First-principles data

| Crystal | System | Functional | Shortest Pt–I distance [Å] |
|---|---|---|---|
| gaseous PtI4⁺ | doublet, rearranged, cation of: platinum tetraiodide | ωB97X-D3(BJ) | 2.529 |